Calculations on an isolated HfO2(010) slab of 2 cation layers cleaved from the bulk polar orthorhombic Pmn21 phase (indexed on a 3.4 × 5.1 × 3.8 Å cell, bare) with HSE06 on r2SCAN+rVV10 geometries (remark: not checked against measurements; the k-mesh can miss a band edge) yield a mean electron affinity χ of the two faces, referenced to the bulk conduction band minimum of 2.62 eV.